rev-vdW-DF2 predicts that the band of the Si-O stretch of OH bonded to Si (mixed with the motion of the slab's own bonds; 2 modes per cell) at the reacting site before the step O-HfBr3* + NH3 → O-HfBr2(NH2)* + HBr (earlier: HfBr4 binds at O-H and loses Br as HBr) on low-cristobalite SiO2(101) (single-silanol coverage: 4.9 nm⁻²) (simulation cell of 1.6 nm²) (remark: such values missed their lab check in r2SCAN+rVV10) has an intensity-weighted mean harmonic frequency of 952 1/cm.